DFT results

With revPBE, we obtain for rhombohedral CaPbCl4 (#166) (1/1 superlattice) an average volume per atom of 28.5 Å^3/atom.
Calculations on rhombohedral CoRuO3 (#161) with r²SCAN (remark: not the ground state; doubtful: it includes the strain energy of another functional's geometry) yield an enthalpy of formation of -1.10 eV per atom.
With PBE+D3(BJ), we obtain for a 2D form of BiSbSeTe2 (bilayer, 0° twist, Te atop Se) a theoretical energy gap of 0.42 eV.
Calculations on a sheet of MoSe2 (two layers, turned 180°, Se over a hollow) with LDA yield an interlayer binding energy of the bilayer of 0.191 J m⁻².
With GGA-PBE, we obtain for rhombohedral ordered GaP0.5Sb0.5 (#160) a cell parameter a of 4.146 Å, a length of lattice vector c of 20.39 Å, a mass per unit volume of 4.796 g/cc, a mean distance to the closest neighbouring atom of 2.465 Å and a mean nearest-neighbour (NN) distance of gallium for a coordination number of 4 of 2.545 Å.
Calculations on a 2D form of tungsten diselenide with rev-vdW-DF2 yield an enthalpy of formation of -0.48 eV per atom.
With optB88-vdW, we obtain for a sheet of InS a theoretical energy gap of 1.79 eV.
Calculations on Tl2AlGaSe2Te2 (R3m) (2 + 2 superlattice) with PBE+D3(BJ) yield an average volume per atom of 29.8 Å^3/atom.
Calculations on a 2D form of lead iodide with PBE+D3(BJ) yield an enthalpy of formation of -0.86 eV per atom.
Calculations on monoclinic PdPtAs4 (#5) (2/2 superlattice) with GGA-PBEsol yield a mean nearest-neighbour (NN) distance of palladium for a coordination number of 4 of 2.423 Å and a mean nearest-neighbour (NN) distance of platinum for a coordination number of 4 of 2.424 Å.
Calculations on Sc2InN3 (Immm) with WC (remark: doubtful) yield an orientationally averaged effective hole mass (harmonic average) of 0.544 mₑ.
With PET-OMat-S (machine-learned potential), we obtain for monoclinic Ag2InSn (#13) (2/2 superlattice) an enthalpy of formation of 0.02 eV per atom.
Calculations on a sheet of InGaSe2 (two layers, turned 180°, Se over In) with r2SCAN+rVV10 (remark: doubtful) yield an electron affinity (EA) of 4.67 eV.
With r2SCAN+SOC, we obtain for orthorhombic Zr2MoWGe4Si4 (#25) (1/1 superlattice) an electronic density of states near the Fermi level (within about 0.4 eV) of 0.349 states/eV per atom.
With LDA, we obtain for a sheet of Ga2SeS (two layers, turned 180°, S over Ga) an interlayer binding energy of the bilayer of 0.140 J m⁻².
Calculations on Sn2Pb2S2SeTe (Pm) (2 + 2 superlattice) with GGA-PBEsol yield an enthalpy of formation of -0.42 eV per atom.
Calculations on orthorhombic Ag2YInTe4 (#17) (2/2 superlattice) with PET-OMat-S (machine-learned potential) yield a GH of 7.85 GPa, an E_Hill of 21.90 GPa, an isotropic Poisson ratio (VRH) of 0.395, a longitudinal wave speed cL in a polycrystal of 2.920 km s⁻¹, a polycrystalline transverse sound velocity of 1.216 km s⁻¹ and a Debye characteristic temperature from elastic data of 123.6 K.
With GGA-PBEsol, we obtain for tetragonal Zn4S2TeSe (#115) (3/3 superlattice) a mass per unit volume of 5.028 g/cc, a mean distance to the closest neighbouring atom of 2.392 Å, a cell parameter a of 3.975 Å, a length of lattice vector c of 33.38 Å, a mean nearest-neighbour (NN) distance of selenium for a coordination number of 4 of 2.434 Å and a mean nearest-neighbour (NN) distance of tellurium for a coordination number of 4 of 2.569 Å.
With AM05, we obtain for orthorhombic titanium orthosilicate (#65) an average volume per atom of 9.1 Å^3/atom.
Calculations on tetragonal HgAlGaS4 (#82) (1/1 superlattice) with GGA-PBEsol yield a conduction-band effective mass of 0.21 mₑ.
With HSEsol, we obtain for a 2D form of tin disulfide (bilayer, 0° twist, S atop S) an electron affinity (EA) of 5.11 eV.
With HSE06@PBE, we obtain for a 2D form of WSSe (untwisted bilayer, Se facing a hollow of the other layer) (remark: doubtful) an electron affinity (EA) of 4.25 eV.
Calculations on CuPt-ordered Ga2SbAs (R3m) with GGA-PBE yield an average volume per atom of 27.2 Å^3/atom.
Calculations on InGaO3 (R3c) with GGA-PBE yield an enthalpy of formation of -1.66 eV per atom.